Sr$_{2}$C$_{2}$S [Cmme], start: HSE06 | G₀W₀@HSE06 | min. E$_{g}$^dir (G0W0, HSE06 start): 4.13 eV | E$_{g}$^dir − E$_{g}$ (HSE06+G0W0): 0.00 eV
KN(NH2) [C2/m], start: HSE06 | G₀W₀@HSE06 | min. E$_{g}$^dir (G0W0, HSE06 start): 6.27 eV | E$_{g}$^dir − E$_{g}$ (HSE06+G0W0): 0.26 eV
Li$_{2}$SrAs$_{2}$ [I4/mmm], start: HSE06 | G₀W₀@HSE06 | min. E$_{g}$^dir (G0W0, HSE06 start): 1.34 eV | E$_{g}$^dir − E$_{g}$ (HSE06+G0W0): 0.68 eV
Rb$_{2}$PbO$_{3}$ [Cmc2$_{1}$], start: HSE06 | G₀W₀@HSE06 | min. E$_{g}$^dir (G0W0, HSE06 start): 3.73 eV | E$_{g}$^dir − E$_{g}$ (HSE06+G0W0): 0.01 eV
BiClF8 [Cmcm] | G₀W₀@HSE06 | min. E$_{g}$^dir (G0W0, HSE06 start): 7.15 eV | E$_{g}$^dir − E$_{g}$ (HSE06+G0W0): 0.00 eV
Cs$_{2}$PbCl$_{2}$F$_{4}$ [I4/mmm] | G₀W₀@HSE06 | min. E$_{g}$^dir (G0W0, HSE06 start): 5.99 eV | E$_{g}$^dir − E$_{g}$ (HSE06+G0W0): 0.13 eV
Rb$_{2}$O$_{2}$ [P6$_{2}$], start: HSE06 | G₀W₀@HSE06 | min. E$_{g}$^dir (G0W0, HSE06 start): 3.63 eV | E$_{g}$^dir − E$_{g}$ (HSE06+G0W0): 0.02 eV
MgZnTeSe [R3m] | G₀W₀@HSE06 | min. E$_{g}$^dir (G0W0, HSE06 start): 3.21 eV | E$_{g}$^dir − E$_{g}$ (HSE06+G0W0): 0.00 eV
zinc-blende ZnS [F$\bar{4}$3m], start: HSE06 | G₀W₀@HSE06 | min. E$_{g}$^dir (G0W0, HSE06 start): 3.99 eV | E$_{g}$^dir − E$_{g}$ (HSE06+G0W0): 0.00 eV; vs experimental value: band gap 3.6 eV (β, 0 K)
LaMoO$_{4}$Br [P$\bar{1}$], start: HSE06 | G₀W₀@HSE06 | min. E$_{g}$^dir (G0W0, HSE06 start): 5.31 eV | E$_{g}$^dir − E$_{g}$ (HSE06+G0W0): 0.46 eV
SrOsF$_{8}$ [P$\bar{4}$2m], start: HSE06 | G₀W₀@HSE06 | min. E$_{g}$^dir (G0W0, HSE06 start): 4.25 eV | E$_{g}$^dir − E$_{g}$ (HSE06+G0W0): 0.00 eV
K$_{9}$(CN$_{2}$)$_{4}$(N$_{3}$) [P1], start: HSE06 | G₀W₀@HSE06 | min. E$_{g}$^dir (G0W0, HSE06 start): 6.08 eV | E$_{g}$^dir − E$_{g}$ (HSE06+G0W0): 0.01 eV